Simulation summary

| compound | space group | system | method | remark | change in relaxed work of separation per Mn atom (bulk-to-surface segregation energy, negative if embrittling) [eV] | relative change in relaxed W_sep vs. the pure crystal [%] | energy per unit cross-sectional area to cleave into two relaxed surfaces [J/m^2] |
|---|---|---|---|---|---|---|---|
| tantalum(III) nitride | P-6m2 | (10-10) cleavage through a layer of substitutional Mn on Ta sites, WC-type structure, 2.95 Mn per nm² or 1 per 4 primitive cells of the plane, neutral cell, cut between atomic planes 1.70 Å apart, with N outermost on one side and Ta on the other | RPBE on rescaled r²SCAN geometries | not checked against measurements; may be of another magnetic state; the clean faces are a reconstruction, which may need heat to form | 0.03 | 0.5 | 2.93 |